compound, symmetry, system, functional, remark, result
"La-V co-doped m-Hf0.5Zr0.5O2 (P21/c), 9.38 cat% La and 9.38 cat% V", -, "stress-free, Hf13Zr13La3V3O64 SQS supercell, one configuration", HSE06, not checked against measurements, "min(apc, bpc, cpc) 5.163 angstrom; intermediate pseudocubic lattice parameter 5.183 angstrom; length of the longest pseudocubic cell edge 5.415 angstrom"
bixbyite Y2O3, -, "N_O, total spin moment of 1 μB in the 0 charge state and 0 μB in the -1 charge state", HSE06, the host also self-traps holes; such energies were too low in their lab check, vertical photoluminescence energy for hole capture at charge -1 1.37 eV; vertical photoionization energy for hole emission from charge state 0 3.53 eV
monoclinic ZrO2, P21/c, "Hf on Zr's site next to Mg on Zr's site, charge -1, spin 1/2, about C1 symmetry, nucleus: Zr with 7 O at 2.03 to 2.25 Å, 2.2 Å from the atom with the most spin", HSE06, this charge is never the stable one; the isotropic part is numerically unsure by about 3 MHz; the isotropic part lacks core polarization, smallest-magnitude principal value of the ⁹¹Zr hyperfine tensor 10.4 MHz; ⁹¹Zr principal hyperfine coupling constant of intermediate magnitude 10.9 MHz; ⁹¹Zr hyperfine interaction tensor eigenvalue of greatest magnitude 12.7 MHz
transition structure for the gas-phase insertion reaction between RhH(CO)4 and SiF2 to give Rh(SiHF2)(CO)4, -, on the singlet surface, ωB97X-D3(BJ), -, length of the Rh-H bond being cleaved 1.63 angstrom; MBO(Rh–H) for the breaking bond 0.58; bond-forming Rh···Si distance 2.77 angstrom; Mayer bond order of the forming Rh-Si bond 0.34; bond-forming Si···H distance 1.83 angstrom; Mayer bond order of the forming Si-H bond 0.29
gaseous InCl(OH2), -, name: aquachloroindium, G0W0@ωB97X-D3(BJ)//ωB97X-D3(BJ), not checked against measurements, "BE of occupied level 8 (levels counted from the highest, degeneracies grouped) 24.3 eV; BE of occupied level 9 (levels counted from the highest, degeneracies grouped) 24.6 eV; BE of occupied level 10 (levels counted from the highest, degeneracies grouped) 32.9 eV"
α-cristobalite SiO2(101) surface with 4.9 NH2/nm², -, "band of the Si-N stretch of NH2 bonded to Si (mixed with the motion of the slab's own bonds; 4 modes per cell) at the reacting site after the step N-H* + HfCl4 → N-HfCl3* + HCl, cell area 1.6 nm²", HSE06-D3(BJ), not checked against measurements; one of several forms of this termination; the product may have lower forms, "integrated IR absorption intensity per cell, polarised along the surface normal 43 km/mol"
monoclinic HfO2, P21/c, "Lu on Hf's site next to Ta on Hf's site, charge -1, spin 1/2, about C1 symmetry, nucleus: Ta with 7 O at 2.00 to 2.24 Å, part of the defect and with the most spin", HSE06, "transition-metal guests' couplings missed their lab check; much of the isotropic part may be the PAW potential's error; the PAW potential made test molecules' isotropic parts too large; the orbital term is left out, and may be large; the isotropic part lacks core polarization; in a test radical the isotropic part was over 25% off the all-electron value", isotropic hyperfine coupling constant of ¹⁸¹Ta -463 MHz
CaF2 (111), -, "ligand transfer F* + HCl → Cl* + HF, which hands Cl to a top Ca atom (originally bonded to 7 F), 1.52 nm² surface cell", r²SCAN+rVV10, -, Bader charge of the reacting Ca atom at the transition state 1.70 e; Bader charge of the reacting F atom at the transition state -0.79 e; Bader charge of the reacting H atom at the transition state 0.65 e; Bader charge of the reacting Cl atom at the transition state -0.73 e
amorphous Ga-Zn-O with Ga:Zn = 1:5, -, "O atom (bonded to 4 Zn at 1.92 to 2.03 Å), pristine, quenched model 3", r²SCAN with semicore states, such values missed their lab check; a learned potential made the glass, ¹⁷O QCC (C_Q) 1.65 MHz
aqueous-phase [Ca(HSO4)(H2O)7]+, -, "square antiprismatic, singlet, ligand bound by 1 sulfuryl O, protonated at sulfuryl O; ligand, in any protonation state: sulfate", ωB97M-V/SMD//B3LYP-D4 with no outer waters, -, HOMO level -10.555 eV; orbital energy of the possibly diffuse LUMO 0.342 eV; implicit solvation energy -498.0 kJ mol⁻¹; total dipole moment (COM origin) 29.20 D
hexagonal AlTa2C, No. 194, "Y diffusion via vacancies, starting from an Y_Al–V_Al pair, whose minimum-energy arrangement puts Y on the Ta sublattice", r2SCAN, not checked against measurements; the host rearranges differently round the pair and the lone vacancy, solute–vacancy binding enthalpy at 0 K (positive when the pair is bound) 0.47 eV
interstitial-type Cl defect near the boundary of non-crystalline SiO2 on non-crystalline InGaZnO4, -, "0.1 Å from interface 2 in a-InGaZnO4, bonded to 1 O for q = +1 and to 1 In + 1 Si for q = -1", TASK, one site in one model; one charge is only metastable; the glass itself may hold the carrier; the same calculation in HSE06 missed its lab check, 0/-1 trap level above the valence band edge of amorphous InGaZnO4 -0.04 eV
gaseous Se(tBu)2, -, name: bis(tert-butyl)selenium, binary-encounter-Bethe (BEB) theory on G0W0 levels//ωB97X-D3(BJ), not checked against measurements, Maxwellian electron-impact ionization rate coefficient at Te = 2 eV 1.1e-15 m³/s; Maxwellian electron-impact ionization rate coefficient at Te = 3 eV 7.3e-15 m³/s; Maxwellian electron-impact ionization rate coefficient at Te = 5 eV 4.3e-14 m³/s; Maxwellian electron-impact ionization rate coefficient at Te = 10 eV 2.1e-13 m³/s
a-InGaZnO (In:Ga:Zn = 5:1:3), -, "O atom (bonded to 2 In and 2 Zn; 3.70 Å from the defect) at interstitial H (charge +1; as a hydroxyl; nearest metals In at 2.6 Å, In at 2.6 Å, In at 2.7 Å, In at 2.7 Å and In at 2.8 Å)", HSE06 on r²SCAN geometries, such values missed their lab check; a learned potential made the glass, ¹⁷O QCC (C_Q) 3.23 MHz
amorphous Ga-Zn-O with Ga:Zn = 1:1, -, "O atom (bonded to 2 Ga and 1 Zn; to 2 Ga and 2 Zn without the defect; 3.43 Å from the defect) at an O vacancy holding two H (charge 0; as two H on metals; the missing O was bonded to 2 Ga and 1 Zn; nearest metals Ga at 1.7 Å, Ga at 2.0 Å, Zn at 2.4 Å, Zn at 3.0 Å and Zn at 3.3 Å)", LAK on r²SCAN geometries, such values missed their lab check; a learned potential made the glass, ¹⁷O QCC (C_Q) 4.76 MHz
gaseous Ge(OMe)3, -, name: trimethoxogermanium, binary-encounter-Bethe (BEB) theory on G0W0 levels//ωB97X-D3(BJ), not checked against measurements, total electron impact ionisation cross-section at 70 eV 17.7 Å²; total electron impact ionisation cross-section at 100 eV 17.5 Å²; total electron impact ionisation cross-section at 200 eV 14.3 Å²; total electron impact ionisation cross-section at 500 eV 8.53 Å²; total electron impact ionisation cross-section at 1000 eV 5.21 Å²